crystal; space group; case; method; result
NaRbTeCl6; P312; -; r2SCAN; "lattice constant a 7.003 Å; lattice constant c 7.100 Å; density 2.471 g/cm³; mean distance to the nearest neighbour 2.669 Å; shortest distance from Na to its first shell of neighbours 2.789 Å; longest distance from Na to its first shell of neighbours 2.789 Å"
K2FrF3; P-3m1; +1.2% uniaxial strain along [0001]; SG4; "energy relative to the unstrained cell 0.187 meV/atom; uniaxial stress, positive in tension 0.362 GPa"